Calculated properties

compound	space group	theory	result
LaAlSi	P6̄m2	r²SCAN	volume per atom 23.1 Å3/atom
BaSeS₂	P4̄2₁m	r2SCAN+rVV10	Pugh's ratio B/G 1.51; longitudinal wave speed c_L 4.14 km s⁻¹; transverse sound velocity 2.46 km s⁻¹; Debye-averaged speed of sound 2.72 km s⁻¹; T_D 275 K; minimum lattice thermal conductivity 0.58 W/(m K)